Q: What does DFT (LDA) give for C<sub>2</sub>HfZr [P4/mmm] (+1% strain along [001], no Poisson relaxation)?
A: The density of states within about 0.2 eV of the Fermi energy is 0.147 states/eV per atom.

Q: What does PBE+D3(BJ) give for Ag2PNS4 [Cm] (+0.8% biaxial strain in the (001) plane)?
A: The density of states within about 0.2 eV of the Fermi energy is 0.384 states/eV per atom, the E(ε) − E(0) is 0.068 meV per atom and the mean in-plane stress σ<sub>∥</sub> (positive = tensile) is 0.173 GPa.